crystal	case	theory	remark	mean bond length of Cl bound to 1 cation (at the face with the higher vacuum level) [Å]	mean Bader charge of Cl bound to 1 cation (at the face with the higher vacuum level) [e]	mean d(M–O_3c) on the higher-E_vac face [Å]	mean Bader charge qB of oxygen with 3 cation neighbours at the face where the vacuum level is higher [e]	average bond length d of OH with 2 cation neighbors on the higher-vacuum-level side [Å]	average net Bader charge of OH with 2 cation neighbors at the higher-vacuum-level surface [e]
free-standing (110) slab of monoclinic (P21/c) Hf0.5Zr0.5O2 with 8 cation layers	alternating Hf and Zr planes, 1 HCl adsorbed per 38 Å² cell on each surface	r²SCAN+rVV10	not checked against measurements; sensitive to the arrangement of H	2.46	-0.69	2.09	-1.29	2.13	-0.68